1. LaAuSe2 [Pnnm]: r²SCAN calculated energy gap 1.9 eV
2. KYbBr3 [Pm-3m]: PBEsol atomic volume 34 A^3/atom
3. CaC4O4 [I41/amd], +0.8% uniaxial strain along [100]: CHGNet 0.3.0 (machine-learned potential) energy relative to the unstrained structure 0.203 meV/atom, σ_uniaxial (tensile > 0) 0.607 GPa
4. FeB-type ZrGe: r²SCAN electronic density of states near the Fermi level (within about 0.2 eV) 0.227 states/eV per atom